DFT results

RPBE//rev-vdW-DF2 gives HCOOH* → HCO* + OH* on the Ru(101̄5) surface with 1.8 PhEt nm⁻² preadsorbed (1.69 nm² cell, PhEt: ethylbenzene) (remark: the clean surface's cell may differ in width) an energy of the transition state less that on the clean surface, both relative to the gas of 0.33 eV.
optB88-vdW//rev-vdW-DF2 gives the reaction Ir(cod)(Cp)* + O* → Ir(cyclo[CCHCHCHCH])(cod)* + OH* on Ir(111) precovered with 7.4 O per nm² (1.61 nm² cell, cod: 1,5-cyclooctadiene) (remark: the same calculation in rev-vdW-DF2 missed its lab check on clean surfaces' barriers; a lower path, on which other bonds change too, may exist; the clean surface's cell may differ in width; the clean surface's value is doubtful) an energy of the transition state less that on the clean surface, both relative to the gas of 0.40 eV.
r2SCAN+rVV10//rev-vdW-DF2 gives the reaction AlH₃(N(CH₃)₃)* → AlH₃* + N(CH₃)₃* on Rh(111) precovered with 11.9 Al per nm² (in-plane cell area 1.01 nm²) (remark: the same calculation in rev-vdW-DF2 missed its lab check on clean surfaces' barriers; the barrier may be too high, as the path starts above the reactants' lowest state; the saddle has no imaginary mode on a rigid slab; the surface itself rearranges; the layer rearranges into a higher form than its reference, and a lower one may exist; the search may have missed a lower arrangement of the layer; the clean surface was searched harder than the layer; the saddle is mainly another motion than the bond's breaking; the slab's lower magnetic state isn't used; further bonds break past the saddle) an energy of the transition state less that on the clean surface, both relative to the gas of 1.20 eV.
r2SCAN+rVV10//rev-vdW-DF2 gives the reaction Mo(acac)3* → Mo(CH₃C(O)CC(CH₃)O)(acac)2* + H* on Mo(110) precovered with 14.3 Zn per nm² (1.75 nm² cell, acac: acetylacetonate) (remark: the same calculation in rev-vdW-DF2 missed its lab check on clean surfaces' barriers; the clean surface was searched harder than the layer; it binds differently on the clean surface) an energy of the transition state less that on the clean surface, both relative to the gas of 7.72 eV.
optB88-vdW//rev-vdW-DF2 gives CoH(PF₃)₄* + H* → Co(PF₃)₄* + H₂* over the Co/Si-terminated (100) face of CoSi at an initial H coverage of 10.2 nm⁻² (in-plane cell area 1.56 nm²) (remark: the same calculation in rev-vdW-DF2 missed its lab check on clean surfaces' barriers; the clean surface's cell may differ in width) an energy of the transition state less that on the clean surface, both relative to the gas of 0.59 eV.